[rev-vdW-DF2] ZnI2* dissociation to ZnI* + I* at the (110) surface of molybdenum (remark: this method missed its lab check): energy of the transition state relative to the gas-phase reactant = -3.72 eV